DFT results

Q: What does r2SCAN give for VReO$_{4}$(20$\bar{1}$) (C2/m)?
A: The work function is 5.81 eV.

Task: estimate the r2SCAN+rVV10 result for Bi$_{6}$TiO$_{8}$(PO$_{4}$)$_{2}$ (C2).
Answer: volume 13.5 Å³ per atom

Task: estimate the r2SCAN+U result for Sr$_{3}$CaV$_{12}$O$_{32}$ (C2/m).
Answer: shear modulus 37 GPa and Young's modulus 92 GPa

Task: estimate the r2SCAN+U result for GaVO$_{4}$ (Cmcm).
Answer: shear modulus 63 GPa and Young's modulus 160 GPa

Q: What does RPBE give for the (001) surface of Hf4NbN4 (I4/m)?
A: The adsorption energy of whole N2 in RPBE is -1.42 eV.

Q: What does HSEsol give for Y$_{2}$Ti$_{3}$O$_{9}$ (Pnma)?
A: The energy of formation is -3.50 eV per atom.

Task: estimate the r2SCAN result for Bi$_{3}$SiO$_{7}$ (P6$_{3}$).
Answer: calculated band gap 0.00 eV

Task: estimate the r2SCAN result for Sr2Rh3P3 (Immm).
Answer: volume 18.1 Å³ per atom

Q: What does r2SCAN give for ErAgSe$_{2}$ (P2$_{1}$2$_{1}$2$_{1}$)?
A: The energy of formation is -1.42 eV per atom.

Q: What does r2SCAN+rVV10 give for the (100) surface of Ca2Ti3O8 (C2/m) (against: water)?
A: The semilocal ionisation energy is 3.81 eV and the semilocal electron affinity is 0.58 eV.

Q: What does G0W0@r2SCAN give for LiGaPo$_{2}$ (I$\bar{4}$2d)?
A: The calculated band gap by G0W0 is 1.69 eV.

Q: What does r2SCAN give for Pd$_{3}$Ag$_{4}$(10$\bar{1}$7) (R$\bar{3}$m)?
A: The work function is 4.72 eV.